Calculated properties

Crystal & Symmetry & Case & Theory & Remark & Surface energy γ [J m-2] \\
\hline
RhCa$_3$Sr (001) surface & P$\bar{1}$ & thickness t = 7.0 Å & r2SCAN+SOC & - & 0.50 \\
Al$_2$In$_2$NP$_3$ (11$\bar{2}$0) surface & P3m1 & thickness t = 5.8 Å & r2SCAN+D4 & doubtful: it includes the strain energy of another functional's geometry & 0.95 \\
CuPd$_4$ (110) surface & I4/mmm & thickness t = 3.9 Å & BEEF-vdW & doubtful: it includes the strain energy of another functional's geometry & 1.47 \\
LaAuSi & P-6m2 & (11-20) surface, 4.3 Å film & PET-OMat-S (machine-learned potential) & - & 1.15 \\
Cu$_3$FeZr$_4$ (110) surface & P4/mmm & thickness t = 6.8 Å & r2SCAN meta-GGA & doubtful & 1.75 \\
MgNb2S4 & Pnnm & (001) surface, 6.7 Å film & r2SCAN meta-GGA & - & 1.54 \\
AuAl & P4/nmm & (001) surface, 10.5 Å film & HSE06 hybrid DFT & doubtful: it includes the strain energy of another functional's geometry & 0.87 \\
ZnIrSr$_2$ (11$\bar{2}$0) surface & R3m & thickness t = 10.8 Å & r2SCAN+SOC & doubtful: it includes the strain energy of another functional's geometry & 0.75 \\
Ga$_2$ZnAu$_2$La (11$\bar{2}$0) surface & P$\bar{3}$m1 & thickness t = 6.6 Å & DFT (PBEsol) & - & 1.11 \\
SnPb$_4$Te$_5$ (100) surface & I4/mmm & thickness t = 9.1 Å & HSE06 hybrid DFT & doubtful: it includes the strain energy of another functional's geometry & 0.22 \\
HfYSb (001) surface & P4/nmm & thickness t = 8.1 Å & r2SCAN+rVV10 & doubtful: it includes the strain energy of another functional's geometry & 1.06 \\
MgGa & Cmcm & (110) surface, 11.0 Å film & DFT (PBEsol) & - & 0.78 \\